r²SCAN+SOC gives the (110) surface of Sc2ZrPd (space group P4/mmm) (11.6 Å film) an E<sub>surf</sub> of 1.3 J/m2.
HSE06 gives Ca substituting for Mg in MgNiAu6 (space group P4/mmm) (1 in 4) an energy of substitution of 0.0 eV.
r²SCAN gives Ba<sub>2</sub>Ni<sub>3</sub>PdP<sub>8</sub> (space group P-4m2) (remark: doubtful: the cell and its end members may not have kept one structure) a formation energy referenced to the I4/mmm phases of BaPd<sub>2</sub>P<sub>4</sub> and BaNi<sub>2</sub>P<sub>4</sub> of 7.397 meV/atom.
vdW-DF-cx predicts that a neutral Sn vacancy (site 3 of 5) in SiSn (space group Imm2) (30-atom cell, Sn-rich) (remark: doubtful: it includes the strain energy of another functional's geometry) has a defect formation enthalpy ΔH<sub>f</sub> of 1.7 eV.
LDA+U gives ordered CuIn<sub>0.5</sub>Ga<sub>0.5</sub>Se<sub>2</sub> (space group I-4) a mean atomic volume of 23 Å³/atom.
HSE12 predicts that PbCd2Se3 (space group C2/c) has a computed band gap of 0.7 eV.
AM05 predicts that platinum substituting for rhodium (9-fold site) in Rh<sub>2</sub>Al<sub>5</sub> (space group P6<sub>3</sub>/mmc) (on 1 of 8 sublattice sites) (remark: doubtful: it includes the strain energy of another functional's geometry) has an energy of substitution of 0.1 eV.
LDA gives chlorine substituting for sulfur (site 2 of 3) in Sc<sub>5</sub>GeS<sub>5</sub> (space group C2/m) (on 1 of 20 sublattice sites) a D(E) averaged from about 0.4 eV below to about 0.4 eV above E<sub>F</sub> of 0.257 states/eV per atom.
rMS-RPBEl predicts that Ca<sub>2</sub>Rh<sub>4</sub>GaSn<sub>3</sub> (space group C222) has a D(E) averaged from about 0.4 eV below to about 0.4 eV above E<sub>F</sub> of 0.478 states/eV per atom.
vdW-DF-C09 predicts that Ba2Sr2Se3Te (space group I4/mmm) has a mean atomic volume of 35 Å³/atom.
LDA gives phosphorus substituting for selenium (site 5 of 8) in TaSn<sub>2</sub>PtSe<sub>8</sub> (space group P3m1) (on 1 of 32 sublattice sites) a D(E) averaged from about 0.4 eV below to about 0.4 eV above E<sub>F</sub> of 0.287 states/eV per atom.
LDA predicts that the (11-20) surface plane of ordered LiBa<sub>0.5</sub>Ca<sub>0.5</sub>P (space group P-3m1) (slab thickness = 4.4 Å) has an EA of 1.8 eV.
SCAN+rVV10 gives selenium substituting for tellurium in ordered Mg<sub>0.75</sub>Hg<sub>0.25</sub>Te (space group P-43m) (on 1 of 16 sublattice sites) a computed width of the largest electronic gap close to E<sub>F</sub> of 1.300 eV and a computed HOMO-LUMO energy gap ΔE<sub>HL</sub> of 1.300 eV.
r²SCAN gives K<sub>2</sub>BF<sub>6</sub> (space group Cm) (remark: doubtful) a cell length a of 9.851 Å and a unit cell dimension c of 5.046 Å.
optPBE-vdW predicts that a neutral copper antisite on the silver site in Sc<sub>4</sub>Pt<sub>2</sub>AgCu (space group R-3m) (pure-element reservoirs, 32-atom supercell) (remark: doubtful: it includes the strain energy of another functional's geometry) has a defect formation enthalpy ΔH<sub>f</sub> of -0.2 eV.
HSE06 gives H substituting for O (6-fold site) in SrCu2O3 (space group Cmmm) (1 in 18) (remark: doubtful: the cell isn't fully relaxed) an energy of substitution of 2.3 eV.
r²SCAN+rVV10 gives W substituting for V in TaNb2VN4 (space group P-6m2) (1 in 4) an energy of substitution of 1.3 eV.
PET-MAD-S 1.6 (machine-learned potential) predicts that GaAl<sub>4</sub>InP<sub>3</sub>Sb<sub>3</sub> (space group Pm) has a v<sub>L</sub> (polycrystal) of 5.101 km s⁻¹, a shear sound speed (polycrystalline) of 2.882 km s⁻¹ and an elastic Debye temperature θ<sub>D</sub> of 324.6 K.
GAM gives Ba4SiGeTe8 (space group Pm) a mean atomic volume of 41 Å³/atom.
r²SCAN predicts that CuSnSbSe<sub>3</sub> (space group P2<sub>1</sub>/m) has a cell length a of 8.779 Å, a unit-cell parameter b of 3.981 Å and a unit cell dimension c of 9.003 Å.
r²SCAN predicts that the (100) surface of eta-AuSn4 (space group Ccce) (9.8 Å film) has an E<sub>surf</sub> of 0.5 J/m2.
PBEsol predicts that ordered LaSe<sub>1.75</sub>S<sub>0.25</sub> (space group P1) has a formation energy referenced to the P21/c phases of LaSe<sub>2</sub> and LaS<sub>2</sub> of -1.946 meV/atom.
r²SCAN gives ordered TiTa<sub>0.5</sub>Nb<sub>0.5</sub>O<sub>4</sub> (space group Cm) a cell length a of 12.24 Å, a unit-cell parameter b of 3.939 Å and a unit cell dimension c of 6.633 Å.
HSE06 predicts that the (11-20) surface plane of SrAuAg<sub>2</sub> (space group R3m) (slab thickness = 4.7 Å) has a D(E) averaged from about 0.2 eV below to about 0.2 eV above E<sub>F</sub> of 0.252 states/eV per atom.